Calculated properties

[DFT (LDA)] hexagonal Ag3Zn (P6_3/mmc): volume = 15.4 A^3/atom